Simulation summary

According to PBEsol ΔSCF on r²SCAN geometries, the Mg–O complex (Mg<sub>Ga</sub>–O<sub>P</sub>) in zinc-blende GaP [F-43m, no. 216] (charge -2, atom: P with 3 Ga at 2.32 to 2.34 Å and 1 Mg at 2.58 Å, 2.6 Å from the defect) (remark: such values missed their lab check, which had only other elements; one k-point can split like atoms by about 0.3 eV) has a P 2p binding energy shift with respect to the pristine bulk of -1.00 eV.
According to HSE06 ΔSCF on r²SCAN geometries, the Mg–P complex (Mg<sub>In</sub>–P<sub>In</sub>) in zinc-blende InP (charge +1, atom: P with 4 P at 2.21 to 2.25 Å, part of the defect) (remark: such values missed their lab check, which had only other elements; one k-point can split like atoms by about 0.3 eV) has a P 2p binding energy shift with respect to the pristine bulk of 3.58 eV.